compound, symmetry, functional, birefringence, refractive index, measured
In8Ba8O19, Cm, "r2SCANh, of the electrons alone, at long wavelengths", 0.057, 2.035, -
Th3AsN3, R-3, "r2SCAN, of the electrons alone, at long wavelengths", 0.070, 2.984, -
Ba2V2O7, P-1, "r2SCANh, of the electrons alone, at long wavelengths", 0.050, 1.818, -
TlPbCuAs2S5, P-1, "r2SCANh, of the electrons alone, at long wavelengths", 0.300, 2.735, -
Sn2Al2O7, C2/c, "HSE06, of the electrons alone, at long wavelengths", 0.036, 1.754, -
Bi17W3O34, P1, "HSE06, on the structure from r2SCAN+U, of the electrons alone, at long wavelengths", 0.083, 2.290, -
V4Sr4O11, Pm, "HSE06, on the structure from r2SCAN+U, of the electrons alone, at long wavelengths", 0.216, 2.368, -
MnMg2F6, P-31m, "HSE06, on the structure from r2SCAN+U, of the electrons alone, at long wavelengths", 0.008, 1.430, -
Sr2B2O5, P21/c, "r2SCANh, of the electrons alone, at long wavelengths", 0.086, 1.632, -
Mg2CdS3, Cmc21, "r2SCAN, of the electrons alone, at long wavelengths", 0.022, 2.056, -
CaGeO3, I41/a, "r2SCANh, of the electrons alone, at long wavelengths", 0.001, 1.813, -
SrZnB2O5, C2, "r2SCANh, of the electrons alone, at long wavelengths", 0.108, 1.670, -
B2 MgO, -, "PBE0, of the electrons alone, at long wavelengths", 0.000, 1.829, "MgO (fcc, Fm-3m): refractive index 1.736 (at 589 nm)"
CuAlSnSe4, I-4, "r2SCANh, of the electrons alone, at long wavelengths", 0.063, 2.700, -
cubic W2ZrO8, P213, "r2SCANh, of the electrons alone, at long wavelengths", 0.000, 1.802, -
CdAlSbTe, Cc, "HSEsol, of the electrons alone, at long wavelengths", 0.099, 2.972, -